Compound & Case & Functional & Remark & Energy of the transition state relative to the neutral passivated site alone and H2O in the gas [eV] \\
\hline
a Ga dangling bond (backed by two As and one O) near the interface of Al2O3 on cation-terminated In0.5Ga0.5As(001) & 0.5 Å into the In0.5Ga0.5As from interface 2, the lower cation-terminated (001) face of In0.5Ga0.5As against Al2O3, total charge 0, reaction: Ga-F + H2O → Ga-OH + HF & RPBE & one path at one site in one model; an end point may not be fully relaxed; more than one step, with one saddle converged; not checked against measurements & 1.29 \\